Calculated properties

Within HSE06 hybrid DFT, an N atom with a dangling bond and two back bonds to Si near the boundary between nitridated SiO₂ and the (110) Si substrate (0.2 Å into the Si from interface 2) (remark: one site in one model; the defect moves or rebonds away from this site; this method failed its lab check) is found to have a vertical trap level E_T − E_V(Si) for charge +1 → 0 of 0.82 eV, a Franck-Condon relaxation energy in charge state 0 after the vertical transition from +1 of 0.23 eV, a vertical trap level E_T − E_V(Si) for charge 0 → +1 of 0.13 eV, a Franck-Condon relaxation energy in charge state +1 after the vertical transition from 0 of 0.46 eV and a ΔQ = (Σ m_i ΔR_i²)^½ between charge states +1 and 0 of 2.8 amu^½ Å.
Within HSE06 hybrid DFT, N vacancy close to the Si(001)/Si₄O₅N₂ interface (2.1 Å into the amorphous Si4O5N2 from interface 1, at a site bonded to 3 Si) (remark: one site in one model; the defect moves or rebonds away from this site; includes a wider rearrangement of the stack; not converged with the cell's size; this method missed its lab check; includes rebonding) is found to have a vertical trap level E_T − E_V(Si) for charge -1 → 0 of 0.13 eV, a Franck-Condon relaxation energy in charge state 0 after the vertical transition from -1 of 0.82 eV and a ΔQ = (Σ m_i ΔR_i²)^½ between charge states 0 and -1 of 5.0 amu^½ Å.